{"formula": "CoSi2 thermal ALD recipe (first pulse: Co(TMEDA)Cl2, second pulse: SiH3Cl, substrate: Co/Si-terminated CoSi2(110))", "case": "doses: 10 Pa for 2 s then 100 Pa for 10 s, with 5 s purges, tmeda: tetramethylethylenediamine", "xc": "a mean-field microkinetic model on rev-vdW-DF2 (worse than guessing on published processes)", "remark": "this model missed its lab check; growth from the precursor alone may be false; the model has no sink for the precursor's carbon, so any that stays limits growth; some by-products' volatility is assumed; no growth of CoSi2, with solid SiC favoured; that may be false, as this functional puts deposition too far uphill; not yet steady", "net GPC (Co, 100 °C) [atoms/nm²]": 0.018, "net GPC (Si, 100 °C) [atoms/nm²]": 0.036}
{"formula": "rutile TiO2 with 1 Ti replaced by Sc and 1 by V in a supercell of 16 formula units", "case": "lowest-energy config. found, stress = 0, SG Cm, ideal rutile axes, a ≤ b", "xc": "r²SCAN+rVV10", "remark": "this method missed its lab check; the cell is polar, so this may be a frozen ferroelectric's response; undoped rutile TiO2 comes out much too soft", "soft TO mode frequency for E ∥ a [cm^-1]": 57, "soft TO mode frequency for E ∥ b [cm^-1]": 57, "soft-mode frequency along the c axis [cm^-1]": 76, "relative weight of the soft mode in the phonon part of the permittivity (E ∥ a)": 0.33, "relative contribution of the soft mode to the lattice dielectric constant along b": 0.33, "ratio of the soft-mode dielectric strength to the ionic permittivity along c": 0.22}
{"formula": "β-Si3N4(0001) with 6.0 NH2/nm² and 6.0 NH/nm²", "case": "band of the scissor of NH2 bonded to Si (one mode per cell) at the reacting site before the step N-HfCl2(NH2)* + NH3 → N-HfCl(NH2)2* + HCl (earlier: HfCl4 binds at N-H and loses Cl as HCl, then NH3 replaces the grafted group's Cl with NH2, releasing HCl), 1.5 nm² surface cell", "xc": "PBEsol", "remark": "not checked against measurements", "per-cell infrared absorption intensity for light polarized normal to the surface [km/mol]": 20}
{"formula": "TiN(111), with a full layer of NH in the places of the next N", "case": "surface Ti atom (bonded to 3 N, and to F of the adsorbate; 0.7 Å above the adsorbate-free surface's top heavy atom) beside reacted NF3 (split into F2HN (with H from the slab, with no bond to the surface) and F (on Ti)), coverage 1.08 per nm²", "xc": "r²SCAN ΔSCF on r²SCAN+rVV10 geometries", "remark": "its lab check passed, but had no case like this; an idealized termination; other products may be lower", "ΔEB(Ti 2p3/2) relative to the substrate line [eV]": 1.01, "initial-state contribution to the Ti 2p3/2 core-level shift relative to the substrate peak [eV]": 0.33, "relaxation contribution to the Ti 2p3/2 chemical shift with respect to the substrate peak [eV]": 0.68}
{"formula": "Mo", "sg": "Im-3m, no. 229", "case": "brittle cleavage along a (100) sheet of Nb solutes occupying Mo lattice sites, Nb coverage 2.52 atoms nm⁻² or 1 per 4 primitive 1×1 cells, no net cell charge, cleavage through a 1.58 Å interlayer gap", "xc": "RPBE on rescaled r²SCAN geometries", "remark": "not checked against measurements; may be of another magnetic state", "ideal work of separation to form two relaxed surfaces [J m⁻²]": 5.93}
{"formula": "adsorbate-free GaN(10-10)", "case": "band of the symmetric Mo-N stretch of N bonded to three Ga and Mo (mixed with the Ga-N stretch of N bonded to three Ga and Mo; one mode per cell) at the reacting site after the step MoO2Cl2 → MoO2Cl* + Cl*, 1.0 nm² surface cell", "xc": "PBEsol", "remark": "not checked against measurements; the product may have lower forms; rough, from few k-points", "infrared band strength per cell, summed over the two in-plane axes [km/mol]": 1100}
{"formula": "ordinary-density a-SiO2 constructed with a bond-switching algorithm", "case": "one Xe atom, at one cell's bottleneck, in a ring of 8 Si and 8 O atoms, centred 2.06 Å from the nearest atom of the undisturbed glass, closest contact Xe to O 2.81 Å", "xc": "r²SCAN on r²SCAN+rVV10 geometries", "remark": "not checked against measurements; the glass is a bond-switching model", "activation energy for permeation, from the gas phase to the top of the easiest path through the glass [eV]": 2.88, "overall diffusion barrier along the optimal minimum-energy path (MEP) through the glass, referenced to the lowest-energy site [eV]": 2.77}
{"formula": "amorphous gallium zinc oxide with an atomic Ga:Zn ratio of 1:1", "case": "O atom (bonded to 2 Ga and 1 Zn; to 2 Ga and 2 Zn without the defect; 4.00 Å from the defect) at interstitial H (charge -1; as H on metal; nearest metals Zn at 1.6 Å, Zn at 1.7 Å, Ga at 2.8 Å, Ga at 3.3 Å and Zn at 3.4 Å)", "xc": "LAK on r²SCAN geometries", "remark": "such values missed their lab check; a learned potential made the glass; usually not the lowest form at this charge; includes a lasting rearrangement of the glass", "¹⁷O C_Q [MHz]": 5.34}
{"formula": "clean Ge(100)-p(2×2) with buckled dimers", "case": "C atom (in C2H6N; bonded to 3 H and N; one of 2 alike) of the adsorbed product of the step Hf(NMe2)4 → Hf(NMe2)3* + NMe2*, surface coverage 0.78 nm⁻²", "xc": "HSE06 ΔSCF on r²SCAN+rVV10 geometries", "remark": "not checked against measurements; the product may have lower forms", "C 1s core-level shift (CLS) vs. C bonded to 3 H and N in gas-phase TDMAH, averaged over 8 such atoms [eV]": -0.95}
{"formula": "Al3Ni2", "sg": "P-3m1, no. 164", "case": "V_Ni migration, diffusion of the material's own atoms", "xc": "PBEsol on r²SCAN geometries", "remark": "not checked against measurements; the whole cell distorts, so it may depend on the cell's size; activation energies built on it missed their lab check", "Em in the (001) plane [eV]": 2.45, "upper bound on the 3D migration barrier [eV]": 2.68}
{"formula": "C-type O3Y2", "case": "Ti_Y defect, charge +2, spin 1/2, on the Y site with 6 O at a mean 2.28 Å, about C1 symmetry, nucleus: Y with 6 O at 2.21 to 2.39 Å, 2.32 Å from the atom with the most spin", "xc": "PBEsol on HSE06 geometries", "∫(ρ↑ − ρ↓) dV over the atom's Voronoi cell [electrons]": -0.007}
{"formula": "H2O adsorbed on Ir(100)", "xc": "optB88-vdW//rev-vdW-DF2", "remark": "the same calculation in rev-vdW-DF2 missed its lab check on binding energies", "adsorption Gibbs free energy ΔG_ads(T, p) at T = 200 °C and p = 10 Pa, harmonic approximation [eV]": 0.49, "adsorption Gibbs free energy ΔG_ads(T, p) at T = 300 °C and p = 10 Pa, harmonic approximation [eV]": 0.69, "adsorption Gibbs free energy ΔG_ads(T, p) at T = 400 °C and p = 10 Pa, harmonic approximation [eV]": 0.90}